Calculated properties

formula; symmetry; case; functional; remark; result
PdRhIn2; P4/mmm; -; vdW-DF-cx; -; "density of states within about 0.2 eV of the Fermi level 0.491 states/eV per atom; mean Fermi velocity 5.415 10⁵ m/s"
SnVGe2; Pmc2_1; -; HISS; doubtful; density of states within about 0.2 eV of the Fermi level 0.424 states/eV per atom
MoPt2; Immm; -; HSE06; -; "density of states within about 0.2 eV of the Fermi level 0.485 states/eV per atom; mean Fermi velocity 6.499 10⁵ m/s"
LaRu2Si2N; I4/mmm; -1.5% uniaxial strain along [110]; r2SCAN+SOC; -; "density of states within about 0.2 eV of the Fermi level 0.262 states/eV per atom; energy relative to the unstrained cell 2.255 meV/atom; uniaxial stress, positive in tension -3.045 GPa"